Calculated properties

With r2SCAN+rVV10, we obtain for GaPSi₄ in P3m1 a heat of formation of -0.15 eV/atom.
Calculations on Ba₂Cu₄S₁₀Zr₃ in C2/m (temperature: 300) with PET-OMAD, anharmonic (SCPH), static frequency at 300 K (on a structure that the potential relaxed and DFT didn't) yield a static-limit frequency of the softest q = 0 optical phonon at room temperature from SCPH with a machine-learned force field of 36 cm⁻¹.